Compound	System	Theory	Remark	Result
ZrSSe (S-Zr-Se from the top) on PtSe₂ in the AbC BcA stacking	stacking listed bottom to top, anions in uppercase, layers strained to a common in-plane lattice constant	HSE06-D3(BJ) on r2SCAN+rVV10 geometries	not checked against measurements; sensitive to the layer spacing, which this method didn't relax	bilayer energy minus that of the AbC AbC stacking sequence 48.59 meV per unit cell
AbC CaB-stacked parallel bilayer of MgCl₂ over ZrS₂	stacking listed bottom to top, anions in uppercase, layers strained to a common in-plane lattice constant	rev-vdW-DF2	not checked against measurements	bilayer energy minus that of the AbC AbC stacking sequence 56.40 meV per unit cell; interlayer distance between facing atomic planes 3.579 Å; ΔV (top vacuum − bottom vacuum) 119.3 mV
ZrSSe-over-ZrSe₂ heterostructure (Se-Zr-S upward) with a top-layer displacement of 5/6 along the long cell diagonal relative to AbC CaB stacking	sites lettered from the bottom, anions upper-case, strained to a shared lattice, AbC AbC at 1/3	r2SCAN+rVV10	not checked against measurements	bilayer energy minus that of the AbC AbC stacking sequence 59.04 meV per unit cell; interlayer distance between facing atomic planes 3.478 Å; ΔV (top vacuum − bottom vacuum) 87.8 mV
bilayer of BiTeCl (Cl-Bi-Te from the bottom) on BiTeCl (Te-Bi-Cl from the bottom) with its upper layer shifted 7/12 of the cell's long diagonal from AbC CaB stacking	sites lettered from the bottom, anions upper-case, AbC AbC at 1/3	r2SCAN+rVV10	not checked against measurements	bilayer energy minus that of the AbC AbC stacking sequence 1.99 meV per unit cell; interlayer distance between facing atomic planes 2.783 Å
a bilayer of SnSSe (Se-Sn-S from the bottom) on SnS2 midway between AbC AbC and AbC BcA stacking	sites lettered from the bottom, anions in capitals, strained to a common lattice	optB86b-vdW	not checked against measurements; sensitive to the choice of valence shells	bilayer energy minus that of the AbC AbC stacking sequence 25.82 meV per unit cell; interlayer distance between facing atomic planes 3.159 Å
parallel bilayer of CdI2-type ZnBr2 on ZrSe2 with its upper layer shifted 5/6 of the cell's long diagonal from AbC CaB stacking	sites lettered from the bottom, anions upper-case, strained to a shared lattice, AbC AbC at 1/3	r2SCAN+rVV10	not checked against measurements	bilayer energy minus that of the AbC AbC stacking sequence 43.54 meV per unit cell; interlayer distance between facing atomic planes 3.558 Å; ΔV (top vacuum − bottom vacuum) 99.3 mV
0°-aligned MgBr₂-on-SnSe₂ heterobilayer with AbC-BcA stacking order	stacking listed bottom to top, anions in uppercase, layers strained to a common in-plane lattice constant	HSE06-D3(BJ) on r2SCAN+rVV10 geometries	not checked against measurements; sensitive to the layer spacing, which this method didn't relax	bilayer energy minus that of the AbC AbC stacking sequence 5.89 meV per unit cell
vertically stacked bilayer of ZrSSe over HfSe₂ (ZrSSe ordered S-Zr-Se from below) at the midway point between AbC AbC and AbC BcA stacking	stacking listed bottom to top, anions in uppercase, layers strained to a common in-plane lattice constant	optB86b-vdW	not checked against measurements; sensitive to the choice of valence shells	bilayer energy minus that of the AbC AbC stacking sequence 28.56 meV per unit cell; interlayer distance between facing atomic planes 3.137 Å